{"formula": "amorphous oxide of In and Zn in the atomic ratio 1:5", "case": "O atom (bonded to 4 Zn; 3.68 Å from the defect) at interstitial H (charge +1; as a hydroxyl; nearest metals In at 2.5 Å, Zn at 2.5 Å, Zn at 2.6 Å, Zn at 2.8 Å and Zn at 2.8 Å)", "xc": "LAK on r²SCAN geometries", "remark": "such values missed their lab check; a learned potential made the glass; includes a lasting rearrangement of the glass", "oxygen-17 quadrupolar coupling C_Q [MHz]": 3.17}
{"formula": "low-density a-InGaZnO₄ (ρ = 5.53 g/cm³)", "case": "O atom (bonded to 2 Ga and 1 Zn; 3.50 Å from the defect) at an O vacancy holding two H (charge 0; as two H on metals; the missing O was bonded to 3 In and 1 Ga; nearest metals Ga at 1.9 Å, In at 2.3 Å, In at 2.4 Å, In at 2.8 Å and Zn at 3.3 Å)", "xc": "LAK on r²SCAN geometries", "remark": "such values missed their lab check; a learned potential made the glass; includes a lasting rearrangement of the glass", "oxygen-17 quadrupolar coupling C_Q [MHz]": 4.52}
{"formula": "amorphous oxide of Ga and Zn in the atomic ratio 2:1", "case": "O atom (bonded to 2 Ga and 1 Zn; 3.89 Å from the defect) at an O vacancy (charge 0; the missing O was bonded to 2 Ga and 1 Zn; nearest metals Ga at 1.5 Å, Ga at 1.7 Å, Zn at 2.6 Å, Zn at 3.2 Å and Ga at 3.6 Å)", "xc": "LAK on r²SCAN geometries", "remark": "such values missed their lab check; a learned potential made the glass", "oxygen-17 quadrupolar coupling C_Q [MHz]": 4.78}
{"formula": "amorphous In-Ga-Zn oxide (In:Ga:Zn = 5:1:6)", "case": "O atom (bonded to 1 Ga and 2 Zn; 3.67 Å from the defect) at interstitial H (charge +1; as a hydroxyl; nearest metals Zn at 2.4 Å, Ga at 2.5 Å, In at 2.7 Å, In at 2.7 Å and In at 3.0 Å)", "xc": "LAK on r²SCAN geometries", "remark": "such values missed their lab check; a learned potential made the glass; includes a lasting rearrangement of the glass", "oxygen-17 quadrupolar coupling C_Q [MHz]": 3.29}
{"formula": "amorphous In-Zn oxide (In:Zn = 1:2)", "case": "O atom (of a hydroxyl; neighbours Zn at 2.07 Å (which has 5 O), Zn at 2.13 Å (4 O), In at 2.36 Å (6 O); H at 0.968 Å; 0.97 Å from the defect) at interstitial H (charge +1; as a hydroxyl; nearest metals Zn at 2.5 Å, Zn at 2.5 Å, Zn at 2.7 Å, Zn at 2.7 Å and In at 2.8 Å)", "xc": "LAK on r²SCAN geometries", "remark": "such values missed their lab check; a learned potential made the glass", "oxygen-17 quadrupolar coupling C_Q [MHz]": -6.16, "ηQ": 0.38}
{"formula": "amorphous oxide of Ga and Zn in the atomic ratio 1:2", "case": "O atom (bonded to 2 Ga and 1 Zn; 3.37 Å from the defect) at interstitial H (charge +1; as a hydroxyl; nearest metals Zn at 2.3 Å, Zn at 2.4 Å, Ga at 2.5 Å, Zn at 2.8 Å and Zn at 3.0 Å)", "xc": "HSE06 on r²SCAN geometries", "remark": "such values missed their lab check; a learned potential made the glass", "oxygen-17 quadrupolar coupling C_Q [MHz]": 5.62}
{"formula": "amorphous-phase Ga₂O₃", "case": "O atom (bonded to 3 Ga; 3.68 Å from the defect) at interstitial H (charge -1; as H on metal; nearest metals Ga at 1.6 Å, Ga at 2.5 Å, Ga at 3.0 Å, Ga at 3.2 Å and Ga at 3.3 Å)", "xc": "HSE06 on r²SCAN geometries", "remark": "such values missed their lab check; a learned potential made the glass; usually not the lowest form at this charge; includes a lasting rearrangement of the glass", "oxygen-17 quadrupolar coupling C_Q [MHz]": 4.35}
{"formula": "amorphous oxide of Ga and Zn in the atomic ratio 1:5", "case": "O atom (bonded to 4 Zn; 3.97 Å from the defect) at interstitial H (charge -1; as a hydroxyl; nearest metals Zn at 2.5 Å, Zn at 2.5 Å, Zn at 2.6 Å, Zn at 2.6 Å and Zn at 2.9 Å)", "xc": "HSE06 on r²SCAN geometries", "remark": "such values missed their lab check; a learned potential made the glass; it may ionize in a larger cell; metals trap two of the electrons, and in HSE06 such forms are almost never as stable as charge +1; includes a lasting rearrangement of the glass", "oxygen-17 quadrupolar coupling C_Q [MHz]": 4.62}